Calculated properties

Q: What does r²SCAN give for Er2Ni2Sn in P4/mbm?
A: The hyperbolic window width is 0.00 eV and the ⟨ε2^inter⟩ (800–2500 nm) is 38.

Q: What does r²SCAN give for Ta3Fe20B6 in Fm-3m?
A: The B-site μ_spin magnitude (incl. SOC) is 0.20 Bohr magnetons and the net spin magnetisation including spin-orbit coupling is 42.84 μB per formula unit.

Q: What does r²SCAN give for orthorhombic CaLaCo2 in Amm2, No. 38?
A: The electric field gradient (EFG) Vzz at calcium nuclei is 0.97 ×10²¹ V/m², the asymmetry parameter of the electric field gradient at Ca is 0.72, the magnitude of the Ca quadrupole coupling constant is 0.953 MHz, the frequency of the uppermost Ca NQR line is 0.193 MHz, the electric field gradient (EFG) Vzz at lanthanum nuclei is -7.89 ×10²¹ V/m² and the asymmetry parameter of the electric field gradient at La is 0.69.

Task: estimate the r²SCAN result for matlockite (PbClF) in P4/nmm.
Answer: energy separation between the two highest valence bands 0.00 eV